First-principles data

When cleavage fracture on (11-20) planes in rhombohedral lithium niobate (LiNbO$_{3}$) in R3c, #161 (LiNbO3-type structure, a corrugated cut whose sides interlock by 0.73 Å, with O outermost on both sides) is calculated with DFT (r2SCAN) (remark: this cut was chosen for its relaxed work, and a flat one may break fewer bonds), the rigid-body separation energy E$_{sep}$ at a crack opening of 0.15 Å is 0.104 J/m^2, the rigid-body separation energy E$_{sep}$ at a crack opening of 0.3 Å is 0.367 J/m^2, the rigid-body separation energy E$_{sep}$ at a crack opening of 0.45 Å is 0.722 J/m^2, the rigid-body separation energy E$_{sep}$ at a crack opening of 0.6 Å is 1.116 J/m^2, the rigid-body separation energy E$_{sep}$ at a crack opening of 0.8 Å is 1.644 J/m^2 and the rigid-body separation energy E$_{sep}$ at a crack opening of 1.05 Å is 2.240 J/m^2.

When cleavage fracture on (01-12) planes in hexagonal silicon carbide (SiC) in P6$_{3}$mc, #186 (polytype 4H, one plane's atoms split between the two cleavage faces, C termination on each) is calculated with DFT (r2SCAN) (remark: may depend on the slab's thickness; this cut was chosen for its relaxed work, and a flat one may break fewer bonds), the unrelaxed cleavage energy at full separation is 9.260 J/m^2.

When cleavage along a (111) plane doped with Ir at Al sites in cubic aluminum (Al) in Fm-3m, #225 (3.63 Ir atoms/nm² (1 per 4 primitive surface cells), charge-neutral supercell, cleaved between atomic layers 2.30 Å apart) is calculated with DFT (r2SCAN), the rigid-body separation energy E$_{sep}$ at a crack opening of 2.2 Å is 1.995 J/m^2 and the unrelaxed cleavage energy at full separation is 2.221 J/m^2.

When cleavage fracture on (111) planes in cubic sodium chloride (NaCl) in Fm-3m, #225 (cleavage between adjacent Na and Cl planes spaced 1.62 Å apart) is calculated with DFT (r2SCAN), the rigid-body separation energy E$_{sep}$ at a crack opening of 1.4 Å is 1.249 J/m^2, the rigid-body separation energy E$_{sep}$ at a crack opening of 1.47 Å is 1.334 J/m^2, the rigid-body separation energy E$_{sep}$ at a crack opening of 1.9 Å is 1.852 J/m^2, the rigid-body separation energy E$_{sep}$ at a crack opening of 2.6 Å is 2.560 J/m^2 and the rigid-body separation energy E$_{sep}$ at a crack opening of 3.6 Å is 3.047 J/m^2.

When cleavage fracture on (100) planes in cubic tantalum nitride (TaN) in Fm-3m, #225 (tantalum and nitrogen in the top layer of each fracture surface, split between planes spaced 2.20 Å apart) is calculated with DFT (r2SCAN) (remark: in r2SCAN the structure is unstable, or nearly so, even before it's strained; r2SCAN probably overstates the clean faces' magnetism), the rigid-body separation energy E$_{sep}$ at a crack opening of 1.4 Å is 2.638 J/m^2, the rigid-body separation energy E$_{sep}$ at a crack opening of 1.9 Å is 2.884 J/m^2, the rigid-body separation energy E$_{sep}$ at a crack opening of 2.6 Å is 3.222 J/m^2, the rigid-body separation energy E$_{sep}$ at a crack opening of 3.6 Å is 3.555 J/m^2 and the unrelaxed cleavage energy at full separation is 3.743 J/m^2.

We ran DFT (r2SCAN) on cleavage fracture on (110) planes in tetragonal molybdenum disilicide (MoSi$_{2}$) in I4/mmm, #139 (C11b crystal, both fracture surfaces (Mo+Si)-terminated, layer spacing 2.26 Å at the cleavage plane) and found that its rigid-body separation energy E$_{sep}$ at a crack opening of 0.15 Å is 0.167 J/m^2, its rigid-body separation energy E$_{sep}$ at a crack opening of 0.3 Å is 0.562 J/m^2, its rigid-body separation energy E$_{sep}$ at a crack opening of 0.45 Å is 1.064 J/m^2, its rigid-body separation energy E$_{sep}$ at a crack opening of 0.53 Å is 1.349 J/m^2, its rigid-body separation energy E$_{sep}$ at a crack opening of 0.6 Å is 1.598 J/m^2 and its rigid-body separation energy E$_{sep}$ at a crack opening of 0.8 Å is 2.282 J/m^2.

We ran DFT-PBEsol on cleavage along a (0001) plane doped with Pd at Co sites in hexagonal cobalt (Co) in P6$_{3}$/mmc, #194 (4.78 Pd atoms/nm² (1 per 4 primitive surface cells), charge-neutral supercell, cleaved between atomic layers 1.98 Å apart) and found that its rigid-body separation energy E$_{sep}$ at a crack opening of 2.2 Å is 4.418 J/m^2 and its unrelaxed cleavage energy at full separation is 4.734 J/m^2.

We ran DFT (r2SCAN) on cleavage fracture on (010) planes in monoclinic hafnium oxide (HfO$_{2}$) in P2$_{1}$/c, #14 (isostructural with baddeleyite, a < b < c, beta = 100 deg, cleavage plane between adjacent O layers 0.08 Å apart in the bulk) and found that its rigid-body separation energy E$_{sep}$ at a crack opening of 0.15 Å is 0.207 J/m^2, its rigid-body separation energy E$_{sep}$ at a crack opening of 0.3 Å is 0.709 J/m^2, its rigid-body separation energy E$_{sep}$ at a crack opening of 0.45 Å is 1.362 J/m^2, its rigid-body separation energy E$_{sep}$ at a crack opening of 0.55 Å is 1.829 J/m^2, its rigid-body separation energy E$_{sep}$ at a crack opening of 0.6 Å is 2.063 J/m^2 and its rigid-body separation energy E$_{sep}$ at a crack opening of 0.8 Å is 2.963 J/m^2.

When cleavage fracture on (110) planes in cubic ruthenium (Ru) in Fm-3m, #225 (fracture between adjacent planes of atoms initially 1.34 Å apart) is calculated with DFT (r2SCAN), the rigid-body separation energy E$_{sep}$ at a crack opening of 1.05 Å is 3.297 J/m^2, the rigid-body separation energy E$_{sep}$ at a crack opening of 1.4 Å is 4.273 J/m^2, the rigid-body separation energy E$_{sep}$ at a crack opening of 1.9 Å is 5.265 J/m^2, the rigid-body separation energy E$_{sep}$ at a crack opening of 2.6 Å is 6.022 J/m^2, the rigid-body separation energy E$_{sep}$ at a crack opening of 3.6 Å is 6.410 J/m^2 and the unrelaxed cleavage energy at full separation is 6.542 J/m^2.

When cleavage through a sheet of Sc on Al sites in the (10-10) plane of AlN in P63mc (wurtzite structure, 1.62 Sc per nm² or 1 per 4 primitive cells of the plane, neutral cell, cut between atomic planes 1.79 Å apart, with Al and N outermost on both sides) is calculated with DFT (r2SCAN), the unrelaxed cleavage energy at full separation is 5.767 J/m^2.

We ran DFT (r2SCAN) on cleavage on the (0001) plane of Al2O3 in R-3c (corundum-type structure, cut between atomic planes 0.48 Å apart, with Al outermost on both sides) and found that its rigid-body separation energy E$_{sep}$ at a crack opening of 1.05 Å is 4.641 J/m^2, its rigid-body separation energy E$_{sep}$ at a crack opening of 1.4 Å is 5.851 J/m^2, its rigid-body separation energy E$_{sep}$ at a crack opening of 1.9 Å is 6.903 J/m^2, its rigid-body separation energy E$_{sep}$ at a crack opening of 2.6 Å is 7.586 J/m^2, its rigid-body separation energy E$_{sep}$ at a crack opening of 3.6 Å is 7.910 J/m^2 and its unrelaxed cleavage energy at full separation is 8.011 J/m^2.

We ran DFT-PBEsol on cleavage along a (110) plane doped with Pd at Fe sites in cubic iron (Fe) in Im-3m, #229 (4.55 Pd atoms/nm² (1 per 4 primitive surface cells), charge-neutral supercell, cleaved between atomic layers 1.97 Å apart) and found that its rigid-body separation energy E$_{sep}$ at a crack opening of 0.25 Å is 0.398 J/m^2, its rigid-body separation energy E$_{sep}$ at a crack opening of 0.45 Å is 1.033 J/m^2, its rigid-body separation energy E$_{sep}$ at a crack opening of 0.55 Å is 1.384 J/m^2, its rigid-body separation energy E$_{sep}$ at a crack opening of 0.65 Å is 1.736 J/m^2, its rigid-body separation energy E$_{sep}$ at a crack opening of 0.9 Å is 2.560 J/m^2 and its rigid-body separation energy E$_{sep}$ at a crack opening of 1.4 Å is 3.776 J/m^2.

When cleavage along a (111) plane doped with Au at Cu sites in cubic copper (Cu) in Fm-3m, #225 (4.52 Au atoms/nm² (1 per 4 primitive surface cells), charge-neutral supercell, cleaved between atomic layers 2.06 Å apart) is calculated with DFT (r2SCAN), the unrelaxed cleavage energy at full separation is 2.745 J/m^2.

When cleavage fracture along a (111) sheet of H_i defects in cubic silicon (Si) in Fd-3m, #227 (1.95 H atoms/nm² (1 per 4 primitive surface cells), charge-neutral supercell, cleaved between atomic layers 2.36 Å apart) is calculated with DFT (r2SCAN) (remark: may be of another magnetic state), the rigid-body separation energy E$_{sep}$ at a crack opening of 2.2 Å is 2.388 J/m^2 and the unrelaxed cleavage energy at full separation is 2.494 J/m^2.

We ran DFT (r2SCAN) on cleavage fracture on (100) planes in tetragonal indium (In) in I4/mmm, #139 (body-centred tetragonal structure, cut between atomic planes 1.61 Å apart) (remark: in r2SCAN the structure is unstable, or nearly so, even before it's strained) and found that its rigid-body separation energy E$_{sep}$ at a crack opening of 1.05 Å is 0.339 J/m^2, its rigid-body separation energy E$_{sep}$ at a crack opening of 1.4 Å is 0.454 J/m^2, its rigid-body separation energy E$_{sep}$ at a crack opening of 1.9 Å is 0.582 J/m^2, its rigid-body separation energy E$_{sep}$ at a crack opening of 2.6 Å is 0.696 J/m^2, its rigid-body separation energy E$_{sep}$ at a crack opening of 3.6 Å is 0.766 J/m^2 and its unrelaxed cleavage energy at full separation is 0.795 J/m^2.

We ran DFT (r2SCAN) on cleavage fracture on (110) planes in cubic hafnium nitride (HfN) in Fm-3m, #225 (hafnium and nitrogen in the top layer of each fracture surface, split between planes spaced 1.60 Å apart) (remark: r2SCAN probably overstates the clean faces' magnetism) and found that its rigid-body separation energy E$_{sep}$ at a crack opening of 1.05 Å is 3.688 J/m^2, its rigid-body separation energy E$_{sep}$ at a crack opening of 1.4 Å is 4.589 J/m^2, its rigid-body separation energy E$_{sep}$ at a crack opening of 1.9 Å is 5.257 J/m^2, its rigid-body separation energy E$_{sep}$ at a crack opening of 2.6 Å is 5.662 J/m^2, its rigid-body separation energy E$_{sep}$ at a crack opening of 3.6 Å is 5.906 J/m^2 and its unrelaxed cleavage energy at full separation is 6.003 J/m^2.